According to r2SCAN, NbIrSi in F-43m has a Hill-averaged shear modulus GH of 92.10 GPa, a VRH Young's modulus of 242.1 GPa, an elastic stiffness c11 of 311.2 GPa, an elastic stiffness c12 of 170.4 GPa and an elastic stiffness c44 of 110.3 GPa.
According to PBEsol, Sc2Y2GaN5 in R-3m (on the lattice of Sc2In2GaN5) has a Hill-averaged shear modulus GH of 132.5 GPa, a VRH Young's modulus of 336.6 GPa, an elastic stiffness c11 of 416.5 GPa, an elastic stiffness c12 of 164.6 GPa and an elastic stiffness c13 of 149.0 GPa.
At the MACE-MPA-0+D3(BJ) (machine-learned potential) level, KTlC2O6 in R-3 shows a Hill-averaged shear modulus GH of 18.86 GPa, a VRH Young's modulus of 49.91 GPa, an elastic stiffness c11 of 92.57 GPa, an elastic stiffness c12 of 39.94 GPa, an elastic stiffness c13 of 33.84 GPa and an elastic stiffness c33 of 48.62 GPa.
According to PET-OMat-S (machine-learned potential), SrMgGa4 in P-6m2 has a Hill-averaged shear modulus GH of 12.77 GPa, a VRH Young's modulus of 34.07 GPa, an elastic stiffness c11 of 75.24 GPa, an elastic stiffness c12 of 31.90 GPa, an elastic stiffness c13 of 36.86 GPa and an elastic stiffness c33 of 29.80 GPa.